DFT results

compound & symmetry & system & method & remark & energy of formation [eV] \\
\hline
Hf-Ir-Al compound Hf$_{2}$IrAl$_{8}$ & P4/mmm, tetragonal & C$_\text{i}^{×}$ defect, supercell size: 33 atoms, reference: pure elements & N12 & doubtful: it includes the strain energy of another functional's geometry & 0.6 \\
Ba3ZnO4 & R-3c & neutral Ba-on-Zn antisite, 32-atom cell, from the pure elements & optB88-vdW & doubtful: it includes the strain energy of another functional's geometry & 0.2 \\
La-Pt-Zn compound La$_{2}$Pt$_{3}$Zn$_{2}$ & P2$_{1}$/m, monoclinic & Vac$_\text{La}^{×}$ defect (12-fold site), supercell size: 28 atoms, reference: pure elements & AM05 & doubtful: it includes the strain energy of another functional's geometry & 4.0 \\
Ge$_{3}$Nb$_{4}$Si$_{5}$Ti$_{4}$ & Pm, monoclinic & Vac$_\text{Nb}^{×}$ defect (next to 4 Ge, 2 Nb, 4 Si and 2 Ti), supercell size: 32 atoms, reference: pure elements & PET-OMat-S (machine-learned potential) & - & 1.4 \\
hafnium zirconium tantalum nitride Hf$_{3}$Zr$_{3}$TaN$_{8}$ & R-3m, rhombohedral & Vac$_\text{N}^{×}$ defect (5-fold site), supercell size: 30 atoms, reference: pure elements & r²SCAN+SOC & doubtful: it includes the strain energy of another functional's geometry & 3.5 \\
Ag3In7Sn2 & P3m1 & neutral In-on-Sn antisite (next to 3 Ag, 3 In and 6 Sn), 36-atom cell, from the pure elements & DFT (r2SCAN) & doubtful: it includes the strain energy of another functional's geometry & -0.2 \\
La-Rh-Co-Pt compound La$_{6}$Rh$_{2}$CoPt & R3, rhombohedral & Co$_\text{Rh}^{×}$ defect (next to 6 La and 1 Pt), supercell size: 30 atoms, reference: pure elements & hybrid DFT (HSE06) & doubtful: it includes the strain energy of another functional's geometry & 2.5 \\
Cd$_{3}$SSe$_{3}$Zn & Pm, monoclinic & Vac$_\text{Zn}^{×}$ defect, supercell size: 32 atoms, reference: pure elements & hybrid DFT (HSE06) & doubtful: it includes the strain energy of another functional's geometry & 4.6 \\